- Ar–Bi pair (neutral atoms, isolated), lowest-lying state found, central collision (b = 0), energy in the centre-of-mass frame: scalar-relativistic CCSD(T) (remark: not checked against measurements) internuclear separation at closest approach for E = 300 eV 0.893 Å, internuclear separation at closest approach for E = 1000 eV 0.639 Å, internuclear separation at closest approach for E = 3000 eV 0.4448 Å